First-principles data

## orthorhombic LiInZrSe3 in Cmcm
r2SCAN meta-GGA results
minimum Li–Se interatomic distance: 2.48 Å
minimum Zr–Se interatomic distance: 2.70 Å
minimum In–Se interatomic distance: 3.01 Å

## orthorhombic Rb2AuBrF8 in Immm
r²SCAN shifted to the HSE06 gap results
E_onset (direct absorption, α = 1/μm): 6.02 eV
computed E_onset − E_g: 1.85 eV
E_onset (direct absorption, α = 10/μm): 6.28 eV
589 nm absorption coefficient due to k-conserving transitions: 0.00 per μm
theoretical maximum power conversion efficiency of a 0.5 μm thick solar cell from direct absorption: 0.0 %

## monoclinic C14H16O2 in P2_1
r²SCAN+rVV10 shifted to the HSE06 gap results
E_onset (direct absorption, α = 1/μm): 5.40 eV
computed E_onset − E_g: 0.23 eV
E_onset (direct absorption, α = 10/μm): 5.66 eV
589 nm absorption coefficient due to k-conserving transitions: 0.00 per μm
theoretical maximum power conversion efficiency of a 0.5 μm thick solar cell from direct absorption: 0.0 %

## rhombohedral Zr6RhPd in R-3
r2SCAN meta-GGA results
Bader volume averaged over Zr sites: 18.0 Å3
Bader volume averaged over Rh sites: 27.6 Å3
Bader volume averaged over Pd sites: 27.0 Å3

## trigonal Zn4Ta2O9 in P-3c1
r2SCAN meta-GGA results
ab-plane hole mass: 1.5 mₑ
hole effective mass along the c axis: 2.0 mₑ

## ScInSn2 in P4/mmm
r2SCAN meta-GGA results
bare Drude plasma energy: 6.87 eV
minimum unscreened plasma energy over polarizations: 6.70 eV
lowest plasmon excitation energy: 13.36 eV
LSPR quality factor −ε′/ε″ (λ = 633 nm): 0.59
solar absorptance of an opaque sample: 27 %
daylight transmission at 10 nm thickness: 17 %

## NaS3 in P21/c
r2SCAN meta-GGA results
energy spacing of the two uppermost valence bands: 0.08 eV

## orthorhombic LiCuSe in Pnma
r2SCAN meta-GGA results
computed smallest valence-to-conduction band separation at the same k-point: 1.07 eV

## Sc2HfN3 in P-3m1
r2SCAN meta-GGA results
optical absorption per unit volume of a small spherical particle in water between 400 and 700 nm: 20 μm²/μm³
optical absorption per unit volume of a small spherical particle in water between 700 and 1350 nm: 23 μm²/μm³

## orthorhombic HfZr2Ir3 in Immm
r2SCAN meta-GGA results
resistivity–mean free path product along the worst axis: 48.5 ×10⁻¹⁶ Ω m²

## tetragonal YNi3Si in P4mm
r2SCAN meta-GGA results
CIELAB lightness L*: 83
CIELAB a*: 0.00
CIELAB b*: 4
chroma in the CIE L*a*b* colour space: 4

## monoclinic CaAgSnTe3 in P2_1/m
r²SCAN+rVV10 results
Ag 4d PDOS at E_F (states/eV/Ag atom): 0.088
Ca 3d PDOS at E_F (states/eV/Ca atom): 0.17
Sn 5s PDOS at E_F (states/eV/Sn atom): 0.43
Sn 5p PDOS at E_F (states/eV/Sn atom): 0.061
Te 5s PDOS at E_F (states/eV/Te atom): 0.009
Te 5p PDOS at E_F (states/eV/Te atom): 0.58